## SnF$_4$ (001), reaction Sn* + 4 F* + 3 HBr(g) → Sn vacancy + SnFBr3(g) + 3 HF(g) at a top Sn atom (originally bonded to 6 F), 1.65 nm² cell
RPBE//r2SCAN+rVV10 results
remark: r2SCAN+rVV10 missed its lab check on which materials etch
overall ΔE per removed atom: -0.14 eV

## InGaZnO$_4$ (amorphous, low density, 4.75 g/cm³), O atom (neighbours Ga at 1.82 Å (which has 4 O), Zn at 1.94 Å (4 O), In at 2.16 Å (3 O); 3.03 Å from the defect) at an O vacancy (charge +1; the missing O was bonded to 2 In and 1 Zn; nearest metals In at 2.1 Å, Zn at 2.4 Å, Zn at 2.8 Å, Zn at 3.7 Å and Ga at 4.0 Å)
r2SCAN results
remark: a learned potential made the glass; this form is never the stable one in HSE06
s-orbital spin population in the atom's PAW sphere: 0.010 electrons
spin-up minus spin-down p occupancy of the atom's PAW sphere: 0.065 electrons

## monoclinic ZrO2 (P21/c), Os on Zr's site, charge 0, spin 1, about C1 symmetry
r2SCAN on HSE06 geometries results
N↑ − N↓ summed over all O atoms: 0.48 electrons
N↑ − N↓ summed over all Os atoms: 1.46 electrons
N↑ − N↓ summed over all Zr atoms: 0.05 electrons

## bond cleavage in Mo(NH$_2$)(PF$_3$)* yielding Mo(NH)(PF$_3$)* and H* on the Mo/N-terminated (001) facet of β-phase Mo$_2$N
r2SCAN+rVV10//rev-vdW-DF2 results
remark: this method puts whole depositions too far uphill
ΔE of reaction with adsorbates at infinite separation: -0.10 eV

## O_i point defect near the SiO$_2$-on-Si$_3$N$_4$ interface, 0.5 Å into the amorphous SiO2 from interface 2, bonded to 2 Si at charge +2, bonded to 2 Si at charge -2
TASK results
remark: one site in one model; includes a wider rearrangement of the stack; the same calculation in HSE06 missed its lab check
(+1/0) charge transition level above the VBM of amorphous Si$_3$N$_4$: 0.39 eV

## reaction Rh(cod)(Cp)* → Rh(cod)* + (Cp)* on Rh(111) precovered with 7.6 O per nm², 1.57 nm² cell, cod: 1,5-cyclooctadiene
r2SCAN+rVV10//rev-vdW-DF2 results
remark: the same calculation in rev-vdW-DF2 missed its lab check on clean surfaces' barriers; the layer rearranges into a higher form than its reference, and a lower one may exist; the layer has a lower arrangement that the search missed; the energy of spin polarization is rev-vdW-DF2's; the search may have missed a lower arrangement of the layer; the path may rise further; only an estimate, as no saddle converged; the slab's lower magnetic state isn't used
energy barrier for the surface reaction from the adsorbed initial state: 1.06 eV

## reaction SiH3Cl* → SiH2Cl* + H* on Si-terminated MnP-type RhSi(011) (axes b < a < c) precovered with 4.4 PF3 per nm², 1.58 nm² cell
optB88-vdW//rev-vdW-DF2 results
remark: the same calculation in rev-vdW-DF2 missed its lab check on clean surfaces' barriers; an adsorbed state may be short-lived
energy barrier for the surface reaction from the adsorbed initial state: 0.28 eV

## clean NiO(100) surface, reaction Ni* + 2 HCl(g) + 2 PMe3(g) → Ni vacancy holding 2 H + NiCl2(PMe3)2(g) at a top Ni atom (originally bonded to 5 O), 1.38 nm² cell
ωB97M-V//r2SCAN+rVV10 results
remark: not checked against measurements; another spin state is close in energy
overall ΔE per removed atom: -2.07 eV

## amorphous In-Zn-O with In:Zn = 1:3, Zn atom (bonded to 4 O at 1.97 to 2.02 Å), defect-free, quenched sample 7
HSE06 on r2SCAN geometries results
remark: such values missed their lab check; a learned potential made the glass; the sign means little, as η is near 1
nuclear quadrupole coupling constant C_Q of ⁶⁷Zn: -12.2 MHz

## 4H-SiC (P63mc), Ba on C's site, 4H polytype, hexagonal (h) C site, charge +2, 2 unpaired electrons, no free-carrier scattering, 1e20 defects/cm³
PBEsol (partly with r2SCAN force constants) + T-matrix and Boltzmann transport results
remark: the same calculation in r2SCAN missed its lab check on dopants that give free carriers; the defect's scattering is probably a little low; leaves out scattering by the defect's spin or reorientation; from a small supercell, whose images affect the defect strongly; sensitive to a small gap between the defect's levels
mean phonon relaxation rate due to defect scattering at 2 THz: 150 ns⁻¹
mean phonon relaxation rate due to defect scattering at 3 THz: 53 ns⁻¹
mean phonon relaxation rate due to defect scattering at 4 THz: 26 ns⁻¹
mean phonon relaxation rate due to defect scattering at 6 THz: 62 ns⁻¹
mean phonon relaxation rate due to defect scattering at 8 THz: 160 ns⁻¹
mean phonon relaxation rate due to defect scattering at 12 THz: 180 ns⁻¹

## rutile germanium(IV) oxide (P4$_2$/mnm), vanadium incorporated on the Ge sublattice, net spin 1 μB at charge 0 and 2 μB at charge -1
HISS results
generalized coordinate change ΔQ, charge states 0/-1: 0.92 amu^½ Å
maximum atomic displacement between charge states 0 and -1: 0.07 angstrom

## amorphous Ga-Zn-O with Ga:Zn = 5:1, O atom (bonded to 3 Ga; 3.65 Å from the defect) at interstitial H (charge -1; as a hydroxyl; nearest metals Ga at 2.2 Å, Zn at 2.5 Å, Ga at 2.5 Å, Ga at 2.7 Å and Ga at 3.1 Å)
LAK on r2SCAN geometries results
remark: such values missed their lab check; a learned potential made the glass; metals trap two of the electrons; includes a lasting rearrangement of the glass
¹⁷O C_Q: 3.47 MHz

## amorphous In-Ga-Zn oxide (In:Ga:Zn = 5:1:6), Zn atom (bonded to 4 O at 1.92 to 2.03 Å) (the lower in coupling of 2 such), defect-free, quenched sample 6
HSE06 on r2SCAN geometries results
remark: such values missed their lab check; a learned potential made the glass
nuclear quadrupole coupling constant C_Q of ⁶⁷Zn: -21.0 MHz

## hydroxylated rutile SnO$_2$(110) at terminal and bridging OH coverages of 4.7 and 4.7 per nm², reaction O-H* + O-SnMe3* → (O)2SnMe2* + CH4 (later ligand exchange; following O-H* + SnMe4 → O-SnMe3* + CH4; the grafted Sn is bonded to one O of the surface), 1.29 nm² cell
HSE06-D3(BJ)//r2SCAN+rVV10 results
remark: not checked against measurements; sensitive to the slab's thickness
energy of reaction to the separated products: -0.08 eV
reaction energy, final state = products on the surface before desorption: -0.25 eV
energy needed to release the adsorbed product into the gas phase: 0.17 eV

## theta-aluminum(III) oxide, Hf$_\text{Al}$-Ga$_\text{Al}$ complex, in its lowest form at each charge
r2SCAN results
remark: not checked against measurements
minimum principal component of the elastic dipole tensor, charge state -1, Fermi level at the valence band maximum (positive for expansion): 10.9 eV
middle of the three eigenvalues of the elastic dipole P, charge state q = -1, Fermi level pinned at the VBM, P > 0 for expansion: 14.3 eV
highest elastic dipole principal value for the defect with charge -1, Fermi level at the top of the valence band (expansion positive): 28.5 eV

## amorphous InGaZnO_x (In/Ga/Zn molar ratio 1/1/2), O atom (neighbours Ga at 1.85 Å (which has 4 O), Ga at 1.87 Å (4 O), Zn at 1.89 Å (4 O); 3.71 Å from the defect) at an O vacancy (charge 0; the missing O was bonded to 2 Ga and 1 Zn; nearest metals Zn at 1.5 Å, Ga at 1.8 Å, Ga at 2.1 Å, Zn at 3.1 Å and Zn at 3.3 Å)
LAK on r2SCAN geometries results
remark: such values missed their lab check; a learned potential made the glass; includes a lasting rearrangement of the glass
¹⁷O C_Q: 3.97 MHz
quadrupolar asymmetry: 0.48

## gas-phase reaction SiH$_2$(N(CH$_3$)$_2$)(OH) + H$_2$O → SiH(N(CH$_3$)$_2$)(OH)$_2$ + H$_2$
PW6B95-D3(BJ)//ωB97X-D3(BJ) results
remark: the same calculation in ωB97M-V missed its lab check on activation energies
ΔH‡ (298 K, singlet path, vs. separated reactants): 112.9 kJ mol⁻¹

## zincblende gallium monoarsenide, Si$_\text{As}$-Si$_\text{As}$ complex, charge -1, spin 1/2, about C2v symmetry, nucleus: Ga with 1 Si at 2.41 Å and 3 As at 2.46 to 2.49 Å, 2.41 Å from the atom with the most spin, mean of 2 alike
HSE06 results
remark: probably depends on the cell's size; the isotropic part lacks core polarization
isotropic hf interaction constant a of ⁶⁹Ga: 53.4 MHz
⁶⁹Ga anisotropic hyperfine parameter b (A∥ = a + 2b): 15.8 MHz

## rutile titanium(IV) oxide, Hg$_\text{Ti}$, charge -1, spin 1/2, about Ci symmetry, nucleus: O with 2 Ti at 1.83 to 1.86 Å and 1 Hg at 2.31 Å, 2.31 Å from the atom with the most spin, mean of 2 alike
HSE06 results
remark: this charge is never the stable one
¹⁷O hyperfine coupling (A$_{xx}$ + A$_{yy}$ + A$_{zz}$)/3: 0.06 MHz
anisotropic ¹⁷O hyperfine coupling constant b (A∥ = a + 2b): -4.43 MHz
electric quadrupole interaction constant eQV_zz/h of O-17: -1.86 MHz
η$_{EFG}$: 0.85
N↑ − N↓ in the atom's Voronoi cell: 0.023 electrons
site-projected net spin of p character (PAW sphere): 0.022 electrons

## dissociation of adsorbed SiH$_3$CH$_3$ into adsorbed SiH$_2$CH$_3$ and adsorbed H on the Si-terminated (011) surface of PtSi (b < a < c setting) precovered with 17.7 Pt per nm², 1.58 nm² cell
r2SCAN+rVV10//rev-vdW-DF2 results
remark: the same calculation in rev-vdW-DF2 missed its lab check on clean surfaces' barriers; no saddle was found on the path
E$_{max}$(proposed path) − E(gas-phase reactant): -0.49 eV
highest energy along the proposed pathway minus the clean-surface value, both relative to the gas phase: -0.39 eV

## gaseous TiCp(OMe)2, name: (cyclopentadienyl)dimethoxotitanium
G0W0@ωB97X-D3(BJ)//ωB97X-D3(BJ) results
remark: not checked against measurements
binding energy of occupied level 7, counted from the highest, with levels of like energy grouped: 13.3 eV
binding energy of occupied level 8, counted from the highest, with levels of like energy grouped: 13.5 eV
binding energy of occupied level 9, counted from the highest, with levels of like energy grouped: 13.9 eV
binding energy of occupied level 10, counted from the highest, with levels of like energy grouped: 14.9 eV
binding energy of occupied level 11, counted from the highest, with levels of like energy grouped: 14.9 eV
binding energy of occupied level 12, counted from the highest, with levels of like energy grouped: 15.0 eV

## interstitial H in amorphous In-Ga-Zn oxide (In:Ga:Zn = 4:1:1), Fermi level at the conduction band minimum, against ½H2
DD-PBE0 results
remark: a learned potential made the glass; the activation energy is too high, to judge by measurements
sample-to-sample standard deviation of the sum of the lowest formation energy and the long-range migration barrier, charge state +1: 0.13 eV

## diamond cubic elemental silicon, Cl$_\text{i}$-C$_\text{Si}$ complex, net spin 1 μB at charge 0 and 0 μB at charge -1, in a metastable form at charge 0
DD-r2SCAN results
remark: it has rearranged away from the named sites; such values missed their lab check
reorganization energy in charge state 0, from the optimized geometry of charge state -1: 0.20 eV
Huang–Rhys factor S for relaxation in charge state 0 from the geometry of charge state -1: 13
effective mode energy in charge state 0, one-dimensional 0/-1 configuration coordinate: 16 meV
reorganization energy in charge state -1, from the optimized geometry of charge state 0: 0.24 eV
Huang–Rhys factor S for relaxation in charge state -1 from the geometry of charge state 0: 13
effective mode energy in charge state -1, one-dimensional 0/-1 configuration coordinate: 18 meV

## P21/c Hf$_{0.5}$Zr$_{0.5}$O$_2$ with C substituting on 1.56% of anion sites, charge-balanced by O vacancies at 1.56% site concentration, stress-free, one quasi-random Hf16Zr16CO62 cell
r2SCAN+rVV10 results
average AIM (Bader) charge of Hf: 2.70 e
average AIM (Bader) charge of Zr: 2.66 e
average AIM (Bader) charge of O: -1.35 e
average AIM (Bader) charge of C: -1.96 e